Simulation summary

Ba₄InZn in P4/mmm, tetragonal
functional: r2SCAN+rVV10
reflectance at a wavelength of 450 nm: 42 %
reflectance at a wavelength of 550 nm: 53 %
reflectance at a wavelength of 633 nm: 56 %
reflectance at a wavelength of 650 nm: 56 %